formula & system & theory & remark & result \\
\hline
amorphous In-Ga-Zn oxide (In:Ga:Zn = 3:1:2) & O atom (bonded to 2 In and 1 Zn at 1.87 to 2.06 Å), defect-free, quenched sample 2 & r2SCAN & such values missed their lab check; a learned potential made the glass & NQCC C_Q for ¹⁷O 3.38 MHz; quadrupole asymmetry parameter η 0.79 \\
low-density amorphous InGaZnO$_4$ (5.24 g/cm³) & O atom (bonded to 1 In, 1 Ga and 1 Zn; 3.33 Å from the defect) at interstitial H (charge -1; as H on metal; nearest metals Zn at 1.7 Å, Zn at 1.8 Å, Ga at 3.3 Å, In at 3.5 Å and In at 3.6 Å) & HSE06 on r²SCAN geometries & such values missed their lab check; a learned potential made the glass; usually not the lowest form at this charge; includes a lasting rearrangement of the glass & NQCC C_Q for ¹⁷O 5.06 MHz \\
amorphous InGaO_x (In/Ga = 3/1) & O atom (bonded to 2 In and 1 Ga; 3.88 Å from the defect) at interstitial H (charge -1; as a hydroxyl; nearest metals In at 2.6 Å, In at 2.7 Å, In at 2.8 Å, In at 2.9 Å and In at 3.1 Å) & LAK on r²SCAN geometries & such values missed their lab check; a learned potential made the glass; it may ionize in a larger cell; metals trap two of the electrons, and in HSE06 such forms are almost never as stable as charge +1 & NQCC C_Q for ¹⁷O 5.07 MHz \\
amorphous phase of In-Ga-Zn-O with 5:1:6 cation stoichiometry & O atom (bonded to 1 In and 3 Zn; 2.57 Å from the defect) at interstitial H (charge -1; as H on metal; nearest metals Zn at 1.9 Å, In at 2.0 Å, In at 2.2 Å, Zn at 3.2 Å and Ga at 3.3 Å) & HSE06 on r²SCAN geometries & such values missed their lab check; a learned potential made the glass; usually not the lowest form at this charge & NQCC C_Q for ¹⁷O -2.87 MHz \\
amorphous InGaO_x (In/Ga = 1/1) & O atom (bonded to 3 In and 1 Ga; 3.51 Å from the defect) at an O vacancy holding one H (charge -1; as H on metal; the missing O was bonded to 3 In and 1 Ga; nearest metals Ga at 1.7 Å, In at 1.8 Å, In at 2.5 Å, Ga at 3.6 Å and Ga at 3.7 Å) & HSE06 on r²SCAN geometries & such values missed their lab check; a learned potential made the glass; metals trap two of the electrons, and in HSE06 such forms are almost never as stable as charge +1; the sign means little, as η is near 1 & NQCC C_Q for ¹⁷O 1.70 MHz \\
amorphous Ga-Zn oxide (Ga:Zn = 5:1) & O atom (bonded to 3 Ga; 2.86 Å from the defect) (the higher in coupling of 2 such) at interstitial H (charge +1; as a hydroxyl; nearest metals Ga at 2.4 Å, Ga at 2.6 Å, Ga at 2.6 Å, Ga at 2.8 Å and Ga at 3.4 Å) & LAK on r²SCAN geometries & such values missed their lab check; a learned potential made the glass; includes a lasting rearrangement of the glass & NQCC C_Q for ¹⁷O 5.96 MHz \\
amorphous phase of In-Ga-Zn-O with 1:1:2 cation stoichiometry & O atom (bonded to 2 In, 1 Ga and 1 Zn at 1.95 to 2.26 Å), sample 6, generated by quenching, no defect introduced & r2SCAN & such values missed their lab check; a learned potential made the glass & NQCC C_Q for ¹⁷O -2.62 MHz; quadrupole asymmetry parameter η 0.85 \\
amorphous phase of In-Ga-Zn-O with 2:1:2 cation stoichiometry & O atom (bonded to 1 In, 1 Ga and 2 Zn; 2.83 Å from the defect) at an O vacancy (charge +2; the missing O was bonded to 2 In, 1 Ga and 1 Zn; nearest metals Ga at 2.1 Å, Zn at 2.4 Å, In at 2.4 Å, In at 2.6 Å and Ga at 3.2 Å) & LAK on r²SCAN geometries & such values missed their lab check; a learned potential made the glass & NQCC C_Q for ¹⁷O 3.58 MHz \\
amorphous InZnO_x (In/Zn = 2/1) & O atom (bonded to 2 In and 1 Zn; 2.97 Å from the defect) at interstitial H (charge -1; as H on metal; nearest metals In at 1.9 Å, In at 2.1 Å, In at 3.6 Å, In at 3.7 Å and In at 3.8 Å) & HSE06 on r²SCAN geometries & such values missed their lab check; a learned potential made the glass; usually not the lowest form at this charge & NQCC C_Q for ¹⁷O 5.15 MHz \\
amorphous Ga-Zn oxide (Ga:Zn = 1:2) & O atom (bonded to 2 Ga and 2 Zn at 1.85 to 2.17 Å), defect-free, quenched sample 2 & HSE06 on r²SCAN geometries & such values missed their lab check; a learned potential made the glass & NQCC C_Q for ¹⁷O -2.90 MHz \\
amorphous phase of In-Ga-Zn-O with 2:1:1 cation stoichiometry & O atom (bonded to 2 In and 1 Zn at 1.88 to 2.09 Å), sample 7, generated by quenching, no defect introduced & HSE06 on r²SCAN geometries & such values missed their lab check; a learned potential made the glass & NQCC C_Q for ¹⁷O 3.83 MHz \\
amorphous phase of In-Ga-Zn-O with 10:1:1 cation stoichiometry & O atom (bonded to 3 In and 1 Zn; 3.31 Å from the defect) at an O vacancy (charge +2; the missing O was bonded to 4 In; nearest metals In at 2.1 Å, In at 2.4 Å, In at 2.6 Å, In at 2.6 Å and Zn at 3.4 Å) & HSE06 on r²SCAN geometries & such values missed their lab check; a learned potential made the glass & NQCC C_Q for ¹⁷O 2.30 MHz \\
amorphous phase of In-Ga-Zn-O with 4:1:1 cation stoichiometry & O atom (bonded to 2 In and 2 Zn; 3.71 Å from the defect) at interstitial H (charge -1; as H on metal; nearest metals Zn at 1.8 Å, In at 1.8 Å, In at 2.8 Å, Ga at 2.9 Å and In at 3.0 Å) & r2SCAN & such values missed their lab check; a learned potential made the glass; usually not the lowest form at this charge & NQCC C_Q for ¹⁷O 2.75 MHz; quadrupole asymmetry parameter η 0.51 \\
amorphous phase of In-Ga-Zn-O with 5:1:3 cation stoichiometry & O atom (bonded to 3 In and 1 Zn at 2.05 to 2.48 Å), sample 4, generated by quenching, no defect introduced & LAK on r²SCAN geometries & such values missed their lab check; a learned potential made the glass & NQCC C_Q for ¹⁷O 2.22 MHz \\
amorphous phase of In-Ga-Zn-O with 4:2:3 cation stoichiometry & O atom (bonded to 3 In; 2.93 Å from the defect) at an O vacancy holding one H (charge +1; as H on metal; the missing O was bonded to 3 In and 1 Zn; nearest metals In at 2.1 Å, In at 2.3 Å, Zn at 2.4 Å, In at 2.7 Å and Zn at 3.1 Å) & LAK on r²SCAN geometries & such values missed their lab check; a learned potential made the glass & NQCC C_Q for ¹⁷O 4.50 MHz \\
amorphous phase of In-Ga-Zn-O with 2:2:1 cation stoichiometry & O atom (bonded to 1 In, 1 Ga and 2 Zn; 2.82 Å from the defect) at interstitial H (charge +1; as a hydroxyl; nearest metals Zn at 2.3 Å, Zn at 2.5 Å, In at 2.7 Å, Ga at 2.9 Å and Ga at 3.0 Å) & LAK on r²SCAN geometries & such values missed their lab check; a learned potential made the glass; includes a lasting rearrangement of the glass & NQCC C_Q for ¹⁷O 2.51 MHz \\
amorphous In-Ga oxide (In:Ga = 2:1) & O atom (bonded to 3 In and 1 Ga; 3.76 Å from the defect) at an O vacancy (charge 0; the missing O was bonded to 4 In; nearest metals In at 1.9 Å, In at 2.1 Å, In at 2.2 Å, In at 2.6 Å and In at 3.6 Å) & r2SCAN & such values missed their lab check; a learned potential made the glass; it may ionize in a larger cell & NQCC C_Q for ¹⁷O -2.08 MHz; quadrupole asymmetry parameter η 0.53 \\
amorphous GaZnO_x (Ga/Zn = 2/1) & O atom (bonded to 1 Ga and 2 Zn; 3.38 Å from the defect) at an O vacancy (charge +2; the missing O was bonded to 2 Ga and 1 Zn; nearest metals Zn at 2.6 Å, Ga at 2.9 Å, Ga at 3.0 Å, Ga at 3.1 Å and Ga at 3.2 Å) & LAK on r²SCAN geometries & such values missed their lab check; a learned potential made the glass & NQCC C_Q for ¹⁷O 4.55 MHz \\
amorphous Ga2O3 & O atom (bonded to 3 Ga at 1.85 to 2.17 Å), defect-free, quenched sample 4 & r2SCAN & such values missed their lab check; a learned potential made the glass & NQCC C_Q for ¹⁷O 5.67 MHz; quadrupole asymmetry parameter η 0.67 \\
amorphous phase of In-Ga-Zn-O with 1:2:1 cation stoichiometry & O atom (bonded to 1 In, 1 Ga and 2 Zn at 1.91 to 2.25 Å), sample 1, generated by quenching, no defect introduced & HSE06 on r²SCAN geometries & such values missed their lab check; a learned potential made the glass & NQCC C_Q for ¹⁷O 2.07 MHz \\
amorphous phase of In-Ga-Zn-O with 3:2:1 cation stoichiometry & O atom (bonded to 2 In, 1 Ga and 1 Zn; 3.71 Å from the defect) at an O vacancy (charge 0; the missing O was bonded to 3 In and 1 Ga; nearest metals Ga at 1.4 Å, In at 1.8 Å, In at 2.3 Å, In at 2.9 Å and Ga at 3.7 Å) & r2SCAN & such values missed their lab check; a learned potential made the glass; the structure isn't a minimum in HSE06 & NQCC C_Q for ¹⁷O -2.49 MHz; quadrupole asymmetry parameter η 0.63 \\
amorphous In-Ga-Zn oxide (In:Ga:Zn = 1:3:6) & O atom (bonded to 1 In and 2 Ga; 3.78 Å from the defect) at interstitial H (charge +1; as a hydroxyl; nearest metals Zn at 2.4 Å, Zn at 2.5 Å, Zn at 2.5 Å, Zn at 2.6 Å and Ga at 2.8 Å) & r2SCAN & such values missed their lab check; a learned potential made the glass & NQCC C_Q for ¹⁷O 5.37 MHz; quadrupole asymmetry parameter η 0.18 \\
amorphous phase of In-Ga-Zn-O with 1:1:4 cation stoichiometry & O atom (bonded to 1 Ga and 3 Zn; 3.60 Å from the defect) at interstitial H (charge -1; as a hydroxyl; nearest metals Zn at 2.3 Å, In at 2.6 Å, Ga at 2.7 Å, In at 2.8 Å and Ga at 2.8 Å) & LAK on r²SCAN geometries & such values missed their lab check; a learned potential made the glass; it may ionize in a larger cell; metals trap two of the electrons, and in HSE06 such forms are almost never as stable as charge +1 & NQCC C_Q for ¹⁷O 2.61 MHz \\
a-In$_2$O$_3$ & O atom (bonded to 3 In at 2.02 to 2.20 Å), sample 4, generated by quenching, no defect introduced & LAK on r²SCAN geometries & such values missed their lab check; a learned potential made the glass & NQCC C_Q for ¹⁷O 5.17 MHz \\